First-principles data

At the r²SCAN level, AgGaScZn [F-43m] shows a mean Bader charge (Sc) of 1.42 e, a mean Bader charge (Ag) of -0.57 e, a mean Bader charge (Zn) of -0.31 e and a mean Bader charge (Ga) of -0.55 e.
According to r²SCAN, CaMg14Zr [P-6m2] has a formation energy of 0.04 eV/atom.
According to r²SCAN, Fe8TiW3 [P3m1] has an elastic constant (C11) of 357 GPa, an elastic constant (C12) of 131 GPa, an elastic constant (C13) of 118 GPa, an elastic constant (C33) of 351 GPa, an elastic constant (C44) of 95.1 GPa and an elastic constant (C14) of 5.1 GPa.
According to r²SCAN, Fe5Ni2 [I4/mmm] has a net magnetic moment of 2.16 μB/atom.
According to r²SCAN, Fe2P2Zr [I4/mmm] has a colour CIELAB (L*) of 72, a colour CIELAB (a*) of 0.00, a colour CIELAB (b*) of 2 and a colour CIELAB (C*) of 2.
According to r2SCAN+U shifted to the HSE06 gap, CoP4O12 [P-1] has a refractive index at long wavelengths of 1.83, an electronic permittivity of 3.35, a refractive index at 589 nm of 2.25, a birefringence at long wavelengths of 0.490, a birefringence at 589 nm of 1.302 and an onset of direct absorption at 1 per μm of 2.30 eV.
At the r²SCAN level, Ga5Y2Zn [I4mm] shows a volume of 19.0 Å³/atom.
According to r2SCAN+U+rVV10, Cl6InNiTl [P312] has a field gradient Vzz (Tl) of -6.82 ×10²¹ V/m², a field gradient's asymmetry (Tl) of 0.00, a field gradient Vzz (Ni) of 0.24 ×10²¹ V/m², a field gradient's asymmetry (Ni) of 0.00, a quadrupole coupling size (Ni) of 0.942 MHz and a highest NQR line (Ni) of 0.471 MHz.